DFT results

Formula	System	Functional	Remark	Result
Si	Cu substitutional (CuSi), charge +1, spin 1, about C3v symmetry, nucleus: Si with 4 Si at 2.35 to 2.38 Å, 5.87 Å from the atom with the most spin, mean of 3 alike	PBEsol on HSE06 geometries	the ground state is unsure	Voronoi atomic spin population ρ 0.021 electrons
baddeleyite-type HfO2	Ta interstitial (Ta_i), charge -2, spin 1/2, about C1 symmetry, nucleus: Hf with 7 O at 2.03 to 2.24 Å, 5.23 Å from the atom with the most spin	HSE06	this charge is never the stable one	Voronoi atomic spin population ρ 0.014 electrons; atomic s spin population ρ_s (PAW sphere) 0.001 electrons; PAW-sphere p spin population of the atom 0.001 electrons; integrated d spin density inside the atomic PAW sphere 0.013 electrons
4H-SiC	W-on-Si substitution (WSi), 4H polytype, charge +1, spin 1/2, on the quasi-cubic site of Si, about Cs symmetry, nucleus: Si with 4 C at 1.87 to 1.90 Å, 3.14 Å from the atom with the most spin, mean of 2 alike	PBEsol on HSE06 geometries	-	Voronoi atomic spin population ρ 0.010 electrons
low quartz (SiO2)	C-C pair (CSi–CO), charge +1, spin 1/2, about C1 symmetry, nucleus: Si with 3 O at 1.60 to 1.62 Å and 1 C at 1.93 Å, 1.93 Å from the atom with the most spin	HSE06	-	Voronoi atomic spin population ρ 0.006 electrons; atomic s spin population ρ_s (PAW sphere) -0.005 electrons; PAW-sphere p spin population of the atom -0.006 electrons; integrated d spin density inside the atomic PAW sphere 0.004 electrons